Calculated properties

At the CCSD(T)//ωB97X-D3(BJ) level, the gas-phase dissociative electron attachment e⁻ + MgPhCl → MgCl + Ph⁻ (remark: not checked against measurements) shows a thermochemical threshold energy at 0 K of 2.05 eV.
According to r2SCAN ΔSCF on r2SCAN+rVV10 geometries, a surface In atom (bonded to 5 O, and to N of the adsorbate; 0.9 Å below the adsorbate-free surface's top heavy atom) beside intact adsorbed aniline on In₂O₃(111) (bixbyite, clean surface) (adsorption density 0.56 nm⁻²) (remark: its calibration, in a metal, may not carry over) has a core-level In 3d5/2 binding energy (from the vacuum level of the adsorbate-free surface, calibrated to one measured line) of 449.25 eV.
At the r2SCAN on HSE06 geometries level, the Ga(Si)–B(Si) pair in 4H-SiC (4H polytype, charge -1, spin 1/2, on the hexagonal site of Si and the hexagonal site of Si, about C1 symmetry, nucleus: C with 3 Si at 1.85 to 1.87 Å and 1 Ga at 1.98 Å, 3.29 Å from the atom with the most spin) (remark: in a test radical the isotropic part was over 25% off the all-electron value) shows an isotropic ¹³C hyperfine coupling a of 10.1 MHz and an axial ¹³C hyperfine coupling b (A∥ = a + 2b) of 7.02 MHz.
According to r2SCAN, a Ga atom (bonded to 4 O; 3.38 Å from the defect) at interstitial H (charge +1; as a hydroxyl; nearest metals Zn at 2.4 Å, Ga at 2.4 Å, In at 2.6 Å, In at 2.6 Å and In at 2.7 Å) in non-crystalline In–Ga–Zn oxide with [In]:[Ga]:[Zn] = 1:2:1 (remark: such values missed their lab check; a learned potential made the glass) has a quadrupole coupling C_Q of ⁷¹Ga of 16.8 MHz and a field-gradient asymmetry η of 0.07.
At the ωB97X-D3(BJ) level, the gas-phase proton-transfer reaction MoO₂Cl₂ + PH₃ → MoO₂(PH₂)Cl + HCl shows a Mo-P distance (new bond in the first product) of 2.43 Å, a Mo-P Mayer bond order (new bond in the first product) of 1.04, a Hirshfeld charge on the Mo in the first product of 0.82 e, a H-Cl distance (new bond in the second product) of 1.28 Å and a H-Cl Mayer bond order (new bond in the second product) of 0.99.
According to one-shot HSE06 on r2SCAN+rVV10 orbitals and geometries, an unsupported ultrathin film of alpha-phase Al₂O₃ (corundum, R3̄c) consisting of 8 cation layers parallel to (011̄2) (hkl for a 4.8 × 4.8 × 13.0 Å cell, surface substitution of 1 × (2 N for 3 O) per 24 Å² cell per side) (remark: not checked against measurements; the k-mesh can miss a band edge) has an ionisation energy (mean of both faces) of 6.80 eV, an electron affinity (mean of both faces) of 2.73 eV and a calculated band gap (counting any surface states) of 4.07 eV.
According to r2SCAN+rVV10//rev-vdW-DF2, the reaction Ir(hfac)(CO)2(g) + 25/2 H2(g) → Ir(s) + 2 CO2(g) + 5 CH4(g) + 6 HF(g) (hfac: hexafluoroacetylacetonate) (remark: this method missed its lab check, putting depositions too far uphill) has an electronic reaction energy of -10.87 eV, a reaction free energy with each gas at 1 bar (200 °C) of -9.77 eV, a reaction free energy with each gas at 1 bar (300 °C) of -9.91 eV and a reaction free energy with each gas at 1 bar (400 °C) of -10.00 eV.
At the optB88-vdW//rev-vdW-DF2 level, NH2 adsorbed on Ru(10-15) precovered with 2.4 Me-amd per nm² (1.69 nm² cell, Me-amd: N,N'-dimethylacetamidinate) (remark: the same calculation in rev-vdW-DF2 missed its lab check on clean surfaces) shows a formation energy (against NH3(g) and H2(g)) of -0.79 eV.
According to HSE06 on r2SCAN+rVV10 geometries, Er-substituted m-phase HfO₂ (P21/c) with an Er cation fraction of 6.25% and a compensating O-vacancy fraction of 1.56% (in-plane lattice fixed to the polar phase's (111) plane at +2% biaxial strain, most stable orientation of this phase, one Hf₃₀Er₂O₆₃ special quasirandom structure) (remark: not checked against measurements) has an energy relative to the polar Pca21 film of 8.3 meV per formula unit.
At the PBEsol on HSE06 geometries level, the Sn(Ga)–Mn(Ga) pair in wurtzite GaN (P6₃mc, #186) (charge +1, spin 2, about C1 symmetry, nucleus: Ga with 4 N at 1.94 to 1.96 Å, 3.16 Å from the atom with the most spin) shows a quadrupole coupling eQVzz/h of ⁶⁹Ga of 5.98 MHz and a net spin on the atom (in its Voronoi cell) of 0.013 electrons.
According to HSE06, Cr on Zn's site in MgZnSe2 (P-4m2) (an ordered alloy) (remark: this method missed its lab check on levels) has an emission width at 300 K (electron capture at charge +1) of 0.36 eV.
At the B2GP-PLYP-D3(BJ)//ωB97X-D3(BJ) level, the gas-phase dissociative ionization e⁻ + Ru(CO)2(tBu-dad) → Ru(CO)2⁺ + tBu-dad + 2 e⁻ (tBu-dad: 1,4-di-tert-butyl-1,4-diazabutadiene) (remark: not checked against measurements; a ground state's spin is unsure) shows a thermochemical threshold energy at 0 K of 10.58 eV.
According to r2SCAN, an O atom (bonded to 2 Ga and 1 Zn; 2.84 Å from the defect) at an O vacancy holding two H (charge +2; as one H on metal and a hydroxyl; the missing O was bonded to 1 In and 2 Ga; nearest metals Ga at 1.9 Å, In at 2.1 Å, Ga at 2.5 Å, In at 3.1 Å and Ga at 3.5 Å) in non-crystalline In–Ga–Zn oxide with [In]:[Ga]:[Zn] = 2:3:1 (remark: not checked against measurements; a learned potential made the glass; without the cell's charged background, about 0.2 eV higher per unit of positive charge; with the core hole its sign may differ) has an initial-state O 1s binding-energy shift (relative to its element's mean in the defect-free film) of 0.18 eV and an initial-state O 1s binding-energy shift (relative to the same atom without the defect) of 0.15 eV.
At the DD-r2SCAN level, the Hᵢ–Ta(Hf) pair in HfO₂ (Pca2₁, #29) (ground-state structure at each charge state q) (remark: not checked against measurements) shows a transition level above valence band (0/-1) of 5.22 eV, a pressure coefficient of the transition level's height above the valence band (0/-1) of 21 meV/GPa and a pressure coefficient of the transition level's depth below the conduction band (0/-1) of -10 meV/GPa.
According to B2GP-PLYP-D3(BJ)//ωB97X-D3(BJ), the gas-phase ion-pair formation e⁻ + MnCp(CO)2(PF3) → Mn(CO)2(PF3)⁺ + Cp⁻ + e⁻ (remark: not checked against measurements; the double hybrid and the other functionals disagree) has a thermochemical threshold energy at 0 K of 11.19 eV.
At the rev-vdW-DF2 level, H transfer from adsorbed Mo(N(CH₃)₂)4 to the surface to form Mo(CH₃NCH₂)(N(CH₃)₂)3* + H* on Mo(321) already covered with 5.4 Al atoms/nm² (in-plane cell area 1.67 nm²) (remark: this method missed its lab check on clean surfaces' barriers; the clean surface was searched harder than the layer) shows an energy of the transition state less that on the clean surface, both relative to the gas of 1.28 eV.
According to LAK on r2SCAN geometries, an O atom (bonded to 2 In and 1 Ga; 2.74 Å from the defect) at an O vacancy holding one H (charge -1; as H on metal; the missing O was bonded to 1 In, 1 Ga and 2 Zn; nearest metals Ga at 1.8 Å, Zn at 1.8 Å, In at 2.4 Å, Zn at 2.4 Å and Ga at 2.6 Å) in amorphous In-Ga-Zn oxide (In:Ga:Zn = 3:2:1) (remark: such values missed their lab check; a learned potential made the glass; it may ionize in a larger cell; metals trap two of the electrons, and in HSE06 such forms are almost never as stable as charge +1) has a quadrupole coupling C_Q of ¹⁷O of 4.12 MHz.
According to PBEsol, diffusion of the pair of substitutional As and a vacancy on Si sites along the (114)[1-10] symmetric tilt grain boundary in C11b MoSi2 (remark: not checked against measurements) has a migration barrier (along [1-10]) of 2.31 eV, a migration barrier (along [22-1]) of 3.30 eV, a migration barrier in the easiest direction minus the bulk's of 1.40 eV and a migration barrier in the easiest direction minus the bulk's, plus the segregation energy of -1.07 eV.
At the r2SCAN+rVV10 level, one N2 molecule in amorphous Y2Si2O7 (at one cell's bottleneck, in a ring of 2 Y, 3 Si and 5 O atoms, centred 1.1 Å from the nearest atom of the undisturbed glass, closest contact N to O 2.23 Å) (remark: a learned potential made the glass; bonds of the glass change; a lower path may be missing) shows a length of the hop over the barrier of 3.9 Å, a largest net move of an atom of the glass in the hop over the barrier of 1.5 Å, a barrier of that single hop from its shallower side (at coarser settings) of 0.68 eV and a barrier of that single hop from its deeper side (at coarser settings) of 2.95 eV.
At the r2SCAN level, a Zn atom (bonded to 4 O; to 5 O without the defect; 2.36 Å from the defect) at an O vacancy holding one H (charge +1; as H on metal; the missing O was bonded to 3 In and 1 Zn; nearest metals In at 2.1 Å, Zn at 2.4 Å, In at 2.6 Å, In at 2.7 Å and In at 3.0 Å) in indium zinc oxide (amorphous, 2 In per 1 Zn) (remark: such values missed their lab check; a learned potential made the glass; includes a lasting rearrangement of the glass) shows a quadrupole coupling C_Q of ⁶⁷Zn of 31.0 MHz and a field-gradient asymmetry η of 0.30.
At the HSE06 ΔSCF on r2SCAN geometries level, a Zn atom (neighbours O at 1.91, 1.98 and 2.08 Å; H at 1.63 Å; nearest metal Zn at 2.73 Å; 1.63 Å from the defect) at interstitial H (charge -1; as H on metal; nearest metals Zn at 1.6 Å, Zn at 1.7 Å, Zn at 2.0 Å, Zn at 2.7 Å and Zn at 3.4 Å) in amorphous Ga-Zn oxide (Ga:Zn = 1:2) (remark: not checked against measurements; a learned potential made the glass; usually not the lowest form at this charge; without the cell's charged background, about 0.2 eV higher per unit of positive charge) shows a core-level Zn 2p binding-energy shift (relative to its element's mean in the defect-free film) of -0.04 eV.
At the CCSD(T)//ωB97X-D3(BJ) level, the gas-phase protolysis SnCl3F + HF → SnCl2F2 + HCl (remark: the same calculation in ωB97M-V missed its lab check on activation energies; its basis overbinds saddles with such heavy atoms, so the barrier is probably too low) shows an activation enthalpy at 298 K (from separated reactants, singlet path) of 59.8 kJ/mol.
According to rev-vdW-DF2, the band of the bend of OH bonded to Hf and Si (one mode per cell) at the reacting site before the step O-Hf(NEtMe)(OH)2* + H2O → O-Hf(OH)3* + HNEtMe (earlier: Hf(NEtMe)4 binds at O-H and loses NEtMe as HNEtMe, then H2O replaces the grafted group's NEtMe with OH, releasing HNEtMe (twice)) on α-cristobalite SiO2(101) with 4.9 single silanols per nm² (1.6 nm² cell) (remark: such values missed their lab check in r2SCAN+rVV10) has a harmonic wavenumber of 954 cm-1.
According to r2SCAN, an O vacancy holding one H (charge 0; with one electron trapped on metals) in non-crystalline In–Ga–Zn oxide with [In]:[Ga]:[Zn] = 2:1:3 (remark: not checked against measurements; a learned potential made the glass; such forms are almost never the stable ones; most sites may ionize in a larger cell; some sites aren't minima in HSE06; some sites have a separate and much higher structure than the next lower charge's) has a standard deviation of the whole ESR pattern from In, Ga and H hyperfine splittings (mean over 10 sites) of 235.1 mT, a standard deviation of the whole ESR pattern from In, Ga and H hyperfine splittings (lowest of 10 sites) of 18.9 mT, a standard deviation of the whole ESR pattern from In, Ga and H hyperfine splittings (highest of 10 sites) of 519.3 mT and a scatter (1σ) of the standard deviation of the whole ESR pattern from In, Ga and H hyperfine splittings (over 10 sites) of 175.6 mT.